Computed values

Compound & Space group & Case & Method & Remark & Result \\
\hline
wurtz-stannite Cu$_{2}$CdSiS$_{4}$ & - & substitutional iron impurity at the copper site, site fraction 1/8 & r2SCAN+rVV10 & - & substitution energy E$_{sub}$ 0.8 eV \\
tetragonal ZrZnGa$_{2}$ & No. 123 & neutral zirconium vacancy, 32-atom supercell, elemental reference states & PET-OMat-S (machine-learned potential) & - & defect formation energy 2.2 eV \\
tetragonal NaBeP & No. 129 & (100)-oriented surface, film 5.6 angstroms in thickness & DFT-PBEsol & - & IP 3.8 eV \\
tetragonal SbVO$_{4}$ & No. 109 & - & DFT-PBEsol & doubtful: the moment doesn't fit the electron count, so bands are partly filled on this k-mesh & DOS near E$_{F}$ (about ±0.4 eV) 0.314 states/eV per atom; spin polarization near E$_{F}$ 72.57 %; max. atomic spin moment m$_{s}$ 1.476 Bohr magnetons \\